Relaxed structures from a DFT study of SiH3(NMe2) adsorbed on bare ZrN(100)

They can include metastable forms and reference structures, such as a clean host or a free molecule. Learned potentials proposed many of the starting structures, and made any amorphous part.

A slab (C2H9N53SiZr52), relaxed in r2SCAN+rVV10 with the first 52 atoms held:
117
Lattice="11.6696 0 0 0 11.6696 0 0 0 28" pbc="T T F"
N 0 0 5
Zr 2.244 0.449 5
N 4.488 0.898 5
Zr 6.732 1.347 5
N 8.977 1.795 5
Zr 11.221 2.244 5
N 1.795 2.693 5
Zr 4.04 3.142 5
N 6.284 3.591 5
Zr 8.528 4.04 5
N 10.772 4.488 5
Zr 1.347 4.937 5
N 3.591 5.386 5
Zr 5.835 5.835 5
N 8.079 6.284 5
Zr 10.323 6.732 5
N 0.898 7.181 5
Zr 3.142 7.63 5
N 5.386 8.079 5
Zr 7.63 8.528 5
N 9.874 8.977 5
Zr 0.449 9.425 5
N 2.693 9.874 5
Zr 4.937 10.323 5
N 7.181 10.772 5
Zr 9.425 11.221 5
Zr 0 0 7.289
N 2.244 0.449 7.289
Zr 4.488 0.898 7.289
N 6.732 1.347 7.289
Zr 8.977 1.795 7.289
N 11.221 2.244 7.289
Zr 1.795 2.693 7.289
N 4.04 3.142 7.289
Zr 6.284 3.591 7.289
N 8.528 4.04 7.289
Zr 10.772 4.488 7.289
N 1.347 4.937 7.289
Zr 3.591 5.386 7.289
N 5.835 5.835 7.289
Zr 8.079 6.284 7.289
N 10.323 6.732 7.289
Zr 0.898 7.181 7.289
N 3.142 7.63 7.289
Zr 5.386 8.079 7.289
N 7.63 8.528 7.289
Zr 9.874 8.977 7.289
N 0.449 9.425 7.289
Zr 2.693 9.874 7.289
N 4.937 10.323 7.289
Zr 7.181 10.772 7.289
N 9.425 11.221 7.289
Zr 2.235 0.438 9.578
N 4.482 0.904 9.62
Zr 6.739 1.352 9.571
N 8.984 1.79 9.618
Zr 11.23 2.224 9.595
N 1.798 2.69 9.622
Zr 4.037 3.15 9.582
N 6.283 3.594 9.601
Zr 8.531 4.039 9.582
N 10.773 4.481 9.613
Zr 1.339 4.943 9.582
N 3.583 5.399 9.616
Zr 5.832 5.839 9.583
N 8.083 6.284 9.605
Zr 10.331 6.732 9.586
N 0.893 7.182 9.645
Zr 3.118 7.64 9.587
N 5.37 8.084 9.617
Zr 7.623 8.528 9.575
N 9.88 8.971 9.617
Zr 0.466 9.431 9.564
N 2.697 9.874 9.617
Zr 4.921 10.326 9.57
N 7.181 10.776 9.617
Zr 9.441 11.219 9.573
N 0.006 11.664 9.688
N 0.41 9.351 11.722
N 2.288 0.516 11.838
Zr 4.501 0.919 11.769
Zr 8.981 1.793 11.78
Zr 1.794 2.692 11.781
Zr 6.288 3.6 11.769
Zr 10.765 4.486 11.777
Zr 3.593 5.381 11.776
Zr 8.068 6.281 11.77
Zr 5.385 8.082 11.777
Zr 9.846 8.975 11.781
Zr 7.173 10.771 11.767
N 6.739 1.346 11.91
N 11.222 2.218 11.929
N 4.039 3.146 11.916
N 8.53 4.038 11.92
N 1.342 4.944 11.931
N 5.826 5.839 11.922
N 10.31 6.727 11.896
Zr 0.879 7.187 11.894
N 3.139 7.621 11.862
N 7.618 8.533 11.922
Zr 2.682 9.921 11.901
N 4.95 10.332 11.882
N 9.395 11.231 11.852
Zr 0.013 11.587 11.967
H 11.129 10.344 13.795
H 2.65 9.563 13.93
Si 1.014 9.886 14.085
N 0.684 8.062 14.253
H 10.239 8.254 14.411
H 2.707 7.537 14.554
H 10.887 6.698 14.933
C 11.077 7.776 14.926
C 1.739 7.38 15.029
H 1.524 6.305 15.057
H 1.139 10.305 15.527
H 11.083 8.142 15.962
H 1.789 7.748 16.062

A slab (C2H9N53SiZr52), relaxed in rev-vdW-DF2 with the first 52 atoms held:
117
Lattice="11.6754 0 0 0 11.6754 0 0 0 28.014" pbc="T T F"
N 0 0 5.003
Zr 2.245 0.449 5.003
N 4.49 0.898 5.003
Zr 6.735 1.348 5.003
N 8.982 1.796 5.003
Zr 11.227 2.245 5.003
N 1.796 2.694 5.003
Zr 4.042 3.144 5.003
N 6.287 3.593 5.003
Zr 8.532 4.042 5.003
N 10.777 4.49 5.003
Zr 1.348 4.939 5.003
N 3.593 5.389 5.003
Zr 5.838 5.838 5.003
N 8.083 6.287 5.003
Zr 10.328 6.735 5.003
N 0.898 7.185 5.003
Zr 3.144 7.634 5.003
N 5.389 8.083 5.003
Zr 7.634 8.532 5.003
N 9.879 8.982 5.003
Zr 0.449 9.43 5.003
N 2.694 9.879 5.003
Zr 4.939 10.328 5.003
N 7.185 10.777 5.003
Zr 9.43 11.227 5.003
Zr 0 0 7.293
N 2.245 0.449 7.293
Zr 4.49 0.898 7.293
N 6.735 1.348 7.293
Zr 8.982 1.796 7.293
N 11.227 2.245 7.293
Zr 1.796 2.694 7.293
N 4.042 3.144 7.293
Zr 6.287 3.593 7.293
N 8.532 4.042 7.293
Zr 10.777 4.49 7.293
N 1.348 4.939 7.293
Zr 3.593 5.389 7.293
N 5.838 5.838 7.293
Zr 8.083 6.287 7.293
N 10.328 6.735 7.293
Zr 0.898 7.185 7.293
N 3.144 7.634 7.293
Zr 5.389 8.083 7.293
N 7.634 8.532 7.293
Zr 9.879 8.982 7.293
N 0.449 9.43 7.293
Zr 2.694 9.879 7.293
N 4.939 10.328 7.293
Zr 7.185 10.777 7.293
N 9.43 11.227 7.293
N 0.002 -0.001 9.612
Zr 2.242 0.434 9.59
N 4.488 0.897 9.613
Zr 6.735 1.351 9.577
N 8.981 1.792 9.612
Zr 11.226 2.237 9.585
N 1.796 2.694 9.614
Zr 4.046 3.142 9.577
N 6.286 3.592 9.61
Zr 8.527 4.042 9.576
N 10.777 4.49 9.61
Zr 1.347 4.952 9.586
N 3.592 5.392 9.611
Zr 5.837 5.833 9.576
N 8.088 6.288 9.612
Zr 10.337 6.749 9.592
N 0.896 7.185 9.611
Zr 3.128 7.64 9.592
N 5.387 8.083 9.612
Zr 7.644 8.532 9.582
N 9.881 8.984 9.608
Zr 0.449 9.429 9.603
N 2.693 9.877 9.609
Zr 4.93 10.329 9.583
N 7.184 10.777 9.612
Zr 9.441 11.218 9.59
Zr 11.659 0.097 11.807
Zr 4.49 0.907 11.78
Zr 8.969 1.797 11.778
Zr 1.803 2.71 11.779
Zr 6.286 3.592 11.78
Zr 10.769 4.473 11.776
Zr 3.605 5.387 11.776
Zr 8.079 6.277 11.776
Zr 0.913 7.088 11.84
Zr 5.406 8.077 11.775
Zr 9.795 8.968 11.822
Zr 2.78 9.892 11.823
Zr 7.171 10.782 11.778
N 2.247 0.46 11.904
N 6.734 1.355 11.913
N 11.218 2.258 11.93
N 4.051 3.142 11.913
N 8.522 4.041 11.913
N 1.353 4.928 11.943
N 5.839 5.829 11.914
N 10.32 6.724 11.893
N 3.153 7.624 11.893
N 7.623 8.526 11.93
N 0.449 9.431 11.913
N 4.952 10.334 11.93
N 9.425 11.238 11.902
Si 0.446 9.441 13.677
H 10.538 9.148 13.848
H 2.023 9.769 13.848
H 0.156 10.918 14.107
N 0.778 7.757 14.33
H 10.414 7.201 14.54
H 2.876 8.013 14.543
H 11.591 5.926 14.947
H 2.265 6.389 14.955
C 11.383 7.009 15.012
C 2.05 7.471 15.016
H 11.327 7.278 16.083
H 1.998 7.746 16.086

A slab (C2H9N53SiZr52), relaxed in vdW-DF2 with the first 52 atoms held:
117
Lattice="11.9497 0 0 0 11.9497 0 0 0 28.672" pbc="T T F"
N 0 0 5.12
Zr 2.298 0.46 5.12
N 4.596 0.92 5.12
Zr 6.894 1.379 5.12
N 9.192 1.838 5.12
Zr 11.49 2.298 5.12
N 1.838 2.758 5.12
Zr 4.137 3.217 5.12
N 6.435 3.677 5.12
Zr 8.733 4.137 5.12
N 11.03 4.596 5.12
Zr 1.379 5.056 5.12
N 3.677 5.515 5.12
Zr 5.975 5.975 5.12
N 8.273 6.435 5.12
Zr 10.571 6.894 5.12
N 0.92 7.353 5.12
Zr 3.217 7.813 5.12
N 5.515 8.273 5.12
Zr 7.813 8.733 5.12
N 10.111 9.192 5.12
Zr 0.46 9.651 5.12
N 2.758 10.111 5.12
Zr 5.056 10.571 5.12
N 7.353 11.03 5.12
Zr 9.651 11.49 5.12
Zr 0 0 7.464
N 2.298 0.46 7.464
Zr 4.596 0.92 7.464
N 6.894 1.379 7.464
Zr 9.192 1.838 7.464
N 11.49 2.298 7.464
Zr 1.838 2.758 7.464
N 4.137 3.217 7.464
Zr 6.435 3.677 7.464
N 8.733 4.137 7.464
Zr 11.03 4.596 7.464
N 1.379 5.056 7.464
Zr 3.677 5.515 7.464
N 5.975 5.975 7.464
Zr 8.273 6.435 7.464
N 10.571 6.894 7.464
Zr 0.92 7.353 7.464
N 3.217 7.813 7.464
Zr 5.515 8.273 7.464
N 7.813 8.733 7.464
Zr 10.111 9.192 7.464
N 0.46 9.651 7.464
Zr 2.758 10.111 7.464
N 5.056 10.571 7.464
Zr 7.353 11.03 7.464
N 9.651 11.49 7.464
Zr 2.297 0.441 9.822
Zr 6.892 1.386 9.803
Zr 11.488 2.29 9.813
Zr 4.144 3.217 9.802
Zr 8.724 4.138 9.801
N 11.03 4.596 9.849
Zr 1.38 5.071 9.814
Zr 5.976 5.968 9.802
Zr 10.582 6.912 9.826
Zr 3.198 7.823 9.826
Zr 7.826 8.732 9.81
Zr 0.46 9.649 9.843
Zr 5.044 10.573 9.811
Zr 9.662 11.478 9.821
N 4.593 0.919 9.853
N 9.191 1.833 9.851
N 1.839 2.758 9.852
N 6.434 3.677 9.851
N 3.678 5.521 9.85
N 8.28 6.436 9.854
N 0.917 7.355 9.855
N 5.514 8.273 9.853
N 10.115 9.196 9.856
N 2.754 10.108 9.857
N 7.351 11.03 9.851
N 0.003 11.947 9.85
Zr 11.931 0.131 12.081
Zr 4.595 0.937 12.07
Zr 9.171 1.838 12.067
Zr 1.85 2.786 12.067
Zr 6.435 3.677 12.073
Zr 11.016 4.564 12.064
Zr 3.701 5.513 12.064
Zr 8.269 6.418 12.067
Zr 0.938 7.221 12.135
Zr 5.544 8.264 12.065
Zr 10.002 9.183 12.126
Zr 2.866 10.127 12.126
Zr 7.328 11.039 12.067
N 2.298 0.472 12.171
N 6.892 1.39 12.178
N 11.48 2.312 12.205
N 4.149 3.217 12.179
N 8.719 4.136 12.178
N 1.387 5.045 12.218
N 5.978 5.963 12.18
N 10.565 6.881 12.158
N 3.227 7.802 12.159
N 7.805 8.726 12.207
N 0.458 9.662 12.23
N 5.064 10.579 12.205
N 9.648 11.505 12.169
Si 0.463 9.636 14.008
H 10.816 9.328 14.117
H 2.057 9.955 14.116
H 0.193 11.013 14.611
N 0.797 7.943 14.673
H 10.705 7.349 14.902
H 2.912 8.168 14.903
H 11.895 6.146 15.421
H 2.266 6.606 15.427
C 11.659 7.215 15.401
C 2.079 7.685 15.403
H 11.576 7.566 16.438
H 2.022 8.043 16.439
